First-principles data

Within GGA-PBEsol, Pd3NiSn2Sb6 [R-3] is found to have a formation enthalpy of -0.31 eV/atom. Within MACE-MPA-0 (machine-learned potential), ScCd2TaO6 [P4/mmm] (remark: without LO-TO splitting) is found to have a highest phonon wavenumber at q = 0 (without LO–TO splitting) of 761 1/cm. Within GGA-PBEsol, PbGe3C [Imm2] is found to have an electronic DOS in a window of about ±0.2 eV centered on the Fermi energy of 0.226 states/eV per atom. Within r²SCAN, YPdMn [Pmma] (remark: not the ground state; doubtful) is found to have a Debye temperature from elastic constants of 275.2 K. C7H3F2P [P21/m] was studied in r2SCAN+D3(BJ), where its unit cell dimension a equals 3.851 Å, its b lattice parameter equals 7.661 Å, its c equals 11.47 Å, its mass per unit volume equals 1.532 g cm⁻³, its average nearest-neighbor distance equals 1.248 Å and its lattice parameter β (conventional cell) equals 90.17 deg. Within r²SCAN, Nb10Ga7 [P-31m] is found to have a calculated energy gap of 0.00 eV. Al2SeSCl2 [Pm] (+2.4% uniaxial strain along [010], other dimensions held) was studied in MN12-SX, where its electron effective mass equals 0.40 m0. ordered In0.25Sc0.125Al0.625N [Cm] was studied in r2SCAN+D3(BJ)-ATM (remark: doubtful: it includes the strain energy of another functional's geometry), where its formation enthalpy equals -1.23 eV/atom. Ga6AlAsSb6 [Imm2] was studied in PET-OMAD-S (machine-learned potential), where its B0 equals 50 GPa. NbWSe5 [P21/m] (+0.8% biaxial strain in the (100) plane) was studied in rev-vdW-DF2, where its calculated energy gap equals 0.00 eV. Pb4GeSe3Te2 [R-3m] was studied in PET-OMat-S (machine-learned potential), where its volume equals 30.5 A^3/atom. BaPtZnGa2 [I-4m2] was studied in BLYP, where its electronic DOS in a window of about ±0.2 eV centered on the Fermi energy equals 0.534 states/eV per atom. sodium lanthanum titanate [R3] was studied in GGA-PBEsol (remark: doubtful), where its electron effective mass equals 0.85 m0. SnCd2S2Se [I4mm] was studied in SCAN+rVV10, where its calculated energy gap equals 0.00 eV. Mg2Hf2SnO8 [C2/m] was studied in r²SCAN, where its volume equals 12.6 A^3/atom. Within PET-OMat-S (machine-learned potential), MnCuCo4Sn2 [P4/mmm] (-0.75% biaxial strain in the (001) plane) is found to have a volume of 13.3 A^3/atom.